Simulation summary

crystal & symmetry & method & result \\
\hline
Cu$_2$Se$_3$Si & Cc, no. 9 & HSE & theoretical electronic band gap 1.40 eV \\
CeCuEuSe$_2$Te & Cmcm, no. 63 & r²SCAN+rVV10 & modulus of the copper nuclear quadrupole coupling e²Qq/h 6.50 MHz; highest Cu NQR frequency 3.68 MHz; EFG V$_{zz}$ (Te) -13.2 ×10²¹ V/m²; EFG asymmetry parameter η at the Te site 0.36; EFG V$_{zz}$ (Se) 10.8 ×10²¹ V/m²; EFG asymmetry parameter η at the Se site 0.08 \\
Ba$_3$S$_6$UZr & R-3c, no. 167 & r²SCAN+rVV10 & U spin moment magnitude (with SOC) 2.30 Bohr magnetons \\
LaScAu4In2 & R-3m & r²SCAN & second-order elastic constant C$_{11}$ 144 GPa; second-order elastic constant C$_{12}$ 77.6 GPa; second-order elastic constant C$_{13}$ 74.5 GPa; second-order elastic constant C$_{33}$ 95.5 GPa; second-order elastic constant C$_{44}$ 21.9 GPa; second-order elastic constant C$_{14}$ -12.1 GPa \\